First-principles data

Within hybrid DFT (HSE06), a-As$_{11}$Ge$_{12}$S$_{34.6}$Te$_{42.4}$ (remark: a learned potential made the glass) is found to have a calculated gap without tail states of 1.73 eV.

a-Ge$_{40}$Se$_{10.2}$Te$_{49.8}$ was studied in hybrid DFT (HSE06) (remark: a learned potential made the glass), where its calculated gap without tail states equals 1.30 eV.

Within r²SCAN+D3, amorphous As18Ge17Se65 (remark: a learned potential made the glass) is found to have a calculated gap without tail states of 1.75 eV.

a-As$_{40}$Ge$_6$Se$_{54}$ was studied in hybrid DFT (HSE06) (remark: a learned potential made the glass), where its calculated gap without tail states equals 2.20 eV.

a-Ge$_{33}$Se$_{67}$ was studied in hybrid DFT (HSE06) (remark: a learned potential made the glass), where its calculated gap without tail states equals 2.24 eV.

a-Ge$_{24}$Te$_{76}$ was studied in r²SCAN+D3 (remark: a learned potential made the glass), where its calculated gap without tail states equals 0.93 eV.

a-Ge$_5$Se$_{33.8}$Si$_{20}$Te$_{41.2}$ was studied in hybrid DFT (HSE06) (remark: a learned potential made the glass), where its calculated gap without tail states equals 1.97 eV.

a-As$_{27}$Ge$_6$Sb$_{12}$Te$_{55}$ was studied in hybrid DFT (HSE06) (remark: a learned potential made the glass), where its calculated gap without tail states equals 1.26 eV.